Calculated properties

We ran PBEsol+DMFT on Zn2RuY3 in No. 123 and found that its largest persistent d-electron local moment in the paramagnet is 0.060 μ_B, its max. instantaneous d moment is 1.448 μ_B and its quasiparticle mass enhancement is 1.024.

We ran PBEsol+DMFT on AlNi in No. 198 and found that its largest persistent d-electron local moment in the paramagnet is 0.026 μ_B, its max. instantaneous d moment is 0.948 μ_B and its quasiparticle mass enhancement is 1.155.

When TiSc2N in No. 71 is calculated with PBEsol+DMFT, the largest persistent d-electron local moment in the paramagnet is 0.144 μ_B, the max. instantaneous d moment is 1.566 μ_B and the quasiparticle mass enhancement is 1.086.

When AgNi3Ru2 in No. 123 is calculated with PBEsol+DMFT, the largest persistent d-electron local moment in the paramagnet is 0.229 μ_B, the max. instantaneous d moment is 1.585 μ_B and the quasiparticle mass enhancement is 1.474.

When AlAg2Co3 in No. 12 is calculated with PBEsol+DMFT, the largest persistent d-electron local moment in the paramagnet is 1.081 μ_B, the max. instantaneous d moment is 1.670 μ_B and the quasiparticle mass enhancement is 2.820.

We ran PBEsol+DMFT on Zr2TiC in P-6m2 and found that its largest persistent d-electron local moment in the paramagnet is 0.075 μ_B, its max. instantaneous d moment is 1.544 μ_B and its quasiparticle mass enhancement is 1.050.

We ran PBEsol+DMFT on Sr2RuTlO6 in Fm-3m (remark: not the ground state) and found that its largest persistent d-electron local moment in the paramagnet is 2.405 μ_B and its max. instantaneous d moment is 2.716 μ_B.

When Mo2CaO4 in No. 141 is calculated with PBEsol+DMFT, the largest persistent d-electron local moment in the paramagnet is 1.553 μ_B and the max. instantaneous d moment is 2.117 μ_B.

When BiInVF6 in No. 143 is calculated with PBEsol+DMFT, the largest persistent d-electron local moment in the paramagnet is 2.962 μ_B and the max. instantaneous d moment is 3.002 μ_B.

When HfNb2TaN4 in No. 25 is calculated with PBEsol+DMFT, the largest persistent d-electron local moment in the paramagnet is 0.100 μ_B, the max. instantaneous d moment is 1.575 μ_B and the quasiparticle mass enhancement is 1.061.

We ran PBEsol+DMFT on CsCl-type RuSi in Pm-3m and found that its largest persistent d-electron local moment in the paramagnet is 0.031 μ_B, its max. instantaneous d moment is 1.399 μ_B and its quasiparticle mass enhancement is 1.058.

We ran PBEsol+DMFT on SnPt2Ti2Si in No. 115 and found that its largest persistent d-electron local moment in the paramagnet is 0.026 μ_B and its max. instantaneous d moment is 1.603 μ_B.

We ran PBEsol+DMFT on SnCo2Sc in No. 225 (pressurized to 20 GPa) and found that its largest persistent d-electron local moment in the paramagnet is 0.388 μ_B, its max. instantaneous d moment is 1.383 μ_B and its quasiparticle mass enhancement is 1.774.

We ran PBEsol+DMFT on NiZn2ScB in No. 123 and found that its largest persistent d-electron local moment in the paramagnet is 0.016 μ_B, its max. instantaneous d moment is 0.978 μ_B and its quasiparticle mass enhancement is 1.067.

We ran PBEsol+DMFT on GaNiPt2 in No. 123 (+6.75% [001]/[100] shear strain) and found that its largest persistent d-electron local moment in the paramagnet is 0.344 μ_B, its max. instantaneous d moment is 1.042 μ_B and its quasiparticle mass enhancement is 1.748.

When VAgO3 in No. 148 is calculated with PBEsol+DMFT, the largest persistent d-electron local moment in the paramagnet is 0.018 μ_B and the max. instantaneous d moment is 1.480 μ_B.

We ran PBEsol+DMFT on Pt2Co3Al in No. 10 (lattice fixed to that of FeCo3Pt2) and found that its largest persistent d-electron local moment in the paramagnet is 0.617 μ_B, its max. instantaneous d moment is 1.541 μ_B and its quasiparticle mass enhancement is 1.791.

When Ga3ZnTi3Ge2 in No. 189 is calculated with PBEsol+DMFT, the largest persistent d-electron local moment in the paramagnet is 0.209 μ_B, the max. instantaneous d moment is 1.681 μ_B and the quasiparticle mass enhancement is 1.231.

We ran PBEsol+DMFT on Mg2TiAl in P4/mmm and found that its largest persistent d-electron local moment in the paramagnet is 0.465 μ_B, its max. instantaneous d moment is 1.817 μ_B and its quasiparticle mass enhancement is 1.406.

We ran PBEsol+DMFT on NiMoAs in No. 189 and found that its largest persistent d-electron local moment in the paramagnet is 0.208 μ_B, its max. instantaneous d moment is 1.794 μ_B and its quasiparticle mass enhancement is 1.223.

When WMo2Al in P42/mmc is calculated with PBEsol+DMFT, the largest persistent d-electron local moment in the paramagnet is 0.000 μ_B, the max. instantaneous d moment is 1.750 μ_B and the quasiparticle mass enhancement is 1.068.

We ran PBEsol+DMFT on Zr2VSe5S in No. 8 and found that its largest persistent d-electron local moment in the paramagnet is 1.240 μ_B, its max. instantaneous d moment is 2.044 μ_B and its quasiparticle mass enhancement is 2.059.

We ran PBEsol+DMFT on TiY3B8 in No. 191 and found that its largest persistent d-electron local moment in the paramagnet is 0.132 μ_B, its max. instantaneous d moment is 1.536 μ_B and its quasiparticle mass enhancement is 1.051.

When La2Co2NiPtAs4 in C222 is calculated with PBEsol+DMFT, the largest persistent d-electron local moment in the paramagnet is 0.718 μ_B, the max. instantaneous d moment is 1.496 μ_B and the quasiparticle mass enhancement is 2.001.